Calculated properties

With r²SCAN, we obtain for Dy5Hg2Bi (space group I4/mcm) (remark: 4f moments left out) a net moment of 0.00 μB/atom.
Calculations on IrRu2 (space group Cmcm, No. 63) with r2SCAN+rVV10 yield a shear modulus of 203 GPa and a Young's modulus of 513 GPa.
Calculations on chalcopyrite CuAlS2 (space group I-42d) with the study of doping limits (r2SCAN, against HSE06's band edges) yield a n-type doping limit below the conduction-band bottom of 1.48 eV, a p-type doping limit above the valence-band top of -0.28 eV and a lower doping limit of -0.28 eV.
Calculations on a Ga dopant on a Ge site in cubic SrGeO3 with the study of a defect (r2SCAN, against HSE06's band edges, with one trapped carrier's self-interaction removed) yield a defect's formation energy in mid-gap, under the growth that favours it of 1.12 eV.